## Si(110) with an overlayer of SiO₂, Si atom (bonded to 3 Si at 2.34 to 2.39 Å; 2.1 Å from the defect's centre; 6.7 Å into the Si from the interface) at a Si vacancy (charge -1; spin moment 1 μB; 6.7 Å into the Si from the interface) in a stack
PBEsol ΔSCF on HSE06 geometries results
remark: atoms' shifts narrowly missed their lab check; one small model of the interface; the frozen core made Si's shifts 12% too large in test molecules
ΔBE(Si 2p), final-state term, w.r.t. mean line inside defect-free Si: -0.34 eV